Formula  Symmetry  Case  Functional  Remark  Result
zinc-blende InSb  F-43m  Br on Sb's site, in the growth that favours it most, with chemical potentials relative to the elements of -1.27 eV for Br and -0.2 eV for Sb  r²SCAN+rVV10 with HSE06 band edges + a hydrogenic model with r²SCAN's band mass  an unsure finite-size correction; not checked against measurements  formation energy with Fermi level at valence band top (charge +1) 0.86 eV; formation energy with Fermi level at valence band top (charge 0) 1.22 eV
bimolecular oxidative-addition reaction between Co(CH2CHCH2)(CO)2(g) and NH3(g) producing CoH(CH2CHCH2)(NH2)(CO)2(g)  -  -  r²SCAN-D4//ωB97X-D3(BJ)  the same calculation in ωB97M-V missed its lab check on transition metals' reaction enthalpies; a species has a lower, rearranged form; the path may end in a higher isomer of the product  reaction enthalpy at 298 K 82.4 kJ/mol